Calculated properties

PBEsol gives the band of the antisymmetric Si-H stretch of SiH3 bonded to Si (one mode per cell) at the reacting site after the step Si2H6(g) → Si2H5* + H* (at an adatom and the nearest rest atom (bare Si and bare Si)) on clean Si(111)-2×2 with adatoms (1.5 nm² cell) (remark: the product may have lower forms) an ω_harm of 2147 cm⁻¹. PBEsol gives the band of the Ge-H stretch of GeH bonded to three Ge (one mode per cell) at the reacting site before the step O-H* + MoO2Cl2 → O-MoO2Cl* + HCl on Ge(100)-(2×1) with coadsorbed OH and H (one pair per dimer, all OH along one edge of the dimer row) (1.3 nm² cell) (remark: not checked against measurements; rough, from few k-points) an in-plane IR intensity per cell (x + y) of 36 km/mol.